{"compound": "CdZnF4", "space_group": "Cmmm", "system": "at 12 GPa", "method": "HSE06@PBE", "computed min. direct gap [eV]": 5.398}
{"compound": "TiNbAlC", "space_group": "P-6m2, no. 187", "system": "+3% uniaxial strain parallel to [0001]", "method": "PET-MAD-S 1.6 (machine-learned potential)", "E_strained − E_unstrained [meV atom⁻¹]": 8.118, "uniaxial tensile stress (negative in compression) [GPa]": 6.199}